Crystal; System; Method; Remark; Energy relative to the polar form [meV per 10-atom cell]
CuInP2S6 monolayer (CuInP2S6-type); at +4% biaxial strain, in a form with the mobile ion in the middle plane, moved towards the other metal, on the polar form's lattice; DFT (PBEsol); not checked against measurements; 214.65